Computed values

Calculations on MgBi2Te4 (R-3m) with TASK yield a hole effective mass (harmonic mean over directions) of 0.351 m₀.
Calculations on NaScSSe (P3m1) with HSE06 hybrid DFT yield a formation enthalpy of -1.79 eV atom⁻¹.
With LAK, we obtain for Sr8IrRu3 (Pm-3m) a near-Fermi-level density of states (DOS, window half-width ≈ 0.4 eV) of 0.813 states/eV per atom.
With DFT (PBEsol), we obtain for TiNbTaN3 (Cm) a bulk resistivity at room temperature of 28.3 μΩ cm.
With HSE06 hybrid DFT, we obtain for W2Nb3C5 (P-6m2) (remark: doubtful: it includes the strain energy of another functional's geometry) a formation enthalpy of -0.20 eV atom⁻¹.
With r2SCAN meta-GGA, we obtain for Zr4CO (P2/m) a frequency of the lowest Γ-point optical mode (negative values denote imaginary frequencies) of 112.2 cm^-1.
Calculations on Ca2AuO2I (R-3m) with DFT-LDA (remark: doubtful: it includes the strain energy of another functional's geometry) yield a formation enthalpy of -2.17 eV atom⁻¹.
With r2SCAN meta-GGA, we obtain for FrLiZnTeSe (C2221) a frequency of the lowest Γ-point optical mode (negative values denote imaginary frequencies) of 36.47 cm^-1, a mean electronic dielectric constant ε_∞ of 5.164 and an orientationally averaged refractive index in the long-wavelength limit of 2.272.
Calculations on ordered Hf0.5Ti0.5Ir3 (Fm-3m) with HSE12s yield a K_0 of 328 GPa.
With DFT (PBEsol), we obtain for CuBO2 (I-42d) a theoretical minimum direct energy gap of 0.928 eV.
With B3PW91, we obtain for Li2ZnSnSe2Te2 (C2) a theoretical minimum direct energy gap of 1.988 eV.
Calculations on Li2YAlSeS3 (Pm) (lattice parameters set to Li2YScSeS3 values) with r2SCAN meta-GGA yield an average nearest-neighbour interatomic distance of 2.566 Å and an average distance from the Al site to its 6 nearest neighbors of 2.560 Å.